DFT results

Compound	Theory	Remark	Unrelaxed W_sep [J m⁻²]
Ti₃Mo/amorphous SiO₂ gate stack	r2SCAN	a learned potential made the glass	2.624